Calculated properties

compound, case, theory, remark, energy barrier of the proposed pathway from the adsorbed reactant [eV]
reaction Ru(acac)3* → Ru(acac)2* + acac* on Al-terminated RuAl(100) precovered with 1.9 CH3CH(CH2)CH3 per nm², "1.61 nm² cell, acac: acetylacetonate", r2SCAN+rVV10//rev-vdW-DF2, "the same calculation in rev-vdW-DF2 missed its lab check on clean surfaces' barriers; a lower path may have been missed; no saddle, and the path may rise further", 0.70
surface dissociation step SiI2CH3* + * → SiICH3* + I* on Si/Ti-terminated Ti5Si3(0001), -, RPBE//rev-vdW-DF2, the program warned about an electronic state; no saddle was found on the path, 0.59